Computed values

formula & system & method & remark & adsorption energy (negative if bound) [eV] \\
\hline
H2O on the α-cristobalite SiO2(101) facet with 4.9 Cl atoms per nm² & non-dissociative adsorption, θ = 0.61 nm⁻² & HSE06-D3//r2SCAN+rVV10 & not checked against measurements & -0.21 \\